Simulation summary

Calculations on trigonal MgGeTeO₆ (space group P-31c) with DFT-r2SCAN yield a magnetic moment of 0.0 μ_B/atom.

Calculations on orthorhombic Cs₂LiVO₄ (cesium lithium vanadium oxide) (space group Cmc2₁) with DFT-r2SCAN yield a magnetic moment of 0.0 μ_B/atom.

With DFT-r2SCAN, we obtain for rhombohedral BaNi₁₂Si₆ (barium nickel silicide) (space group R-3m) a magnetic moment of 0.0 μ_B/atom.

Calculations on hexagonal BaAgAs (barium silver arsenide) (space group P6₃/mmc) with DFT-r2SCAN yield a magnetic moment of 0.0 μ_B/atom.